r2SCAN run on MnHgSe₂ (P6₃/mmc) finished: lattice constant a = 3.541 Å, lattice constant c = 19.07 Å
r2SCAN run on ScHfSb (P4/nmm), Mg_{Sc} center, substituted fraction x = 1/8 finished: lattice constant a = 4.229 Å, lattice constant c = 7.688 Å, mean distance from the doped site to its 5 nearest neighbours = 3.032 Å, change in volume per atom = 0.332 %
r2SCAN run on InGa3AlN5 (Imm2) finished: lattice constant a = 3.224 Å, lattice constant b = 3.225 Å, lattice constant c = 22.95 Å
PBEsol run on In₂GeSTe₂ (P3m1) finished: lattice constant a = 4.146 Å, lattice constant c = 10.31 Å, density = 6.380 g/cm³, mean distance to the nearest neighbour = 2.884 Å, shortest distance between two atoms = 2.772 Å